Calculated properties

We ran GGA-PBE on InGa2Al2P5 (Cm) and found that its density is 3.524 g/cm³, its mean distance to the nearest neighbour is 2.396 Å, its lattice constant a is 13.09 Å, its lattice constant b is 3.949 Å, its lattice constant c is 9.688 Å and its β of the conventional cell is 119.4 °.
When the Au_Pt defect in platinum (Pt) (1 out of 27) is calculated with MACE-MPA-0 (machine-learned potential), the substitution energy is 0.30 eV.
We ran GGA-PBEsol on rhombohedral In₄Ga₄SbAs₃Bi₄ (R3m) and found that its density is 6.454 g/cm³, its mean distance to the nearest neighbour is 2.661 Å, its lattice constant a is 4.458 Å, its lattice constant c is 86.13 Å, its mean distance from Sb to its 4 nearest neighbours is 2.676 Å and its mean distance from As to its 4 nearest neighbours is 2.639 Å.
When a sheet of PtAsBr (P3m1) (2 layers) is calculated with PBE+D3(BJ), the calculated band gap is 0.59 eV.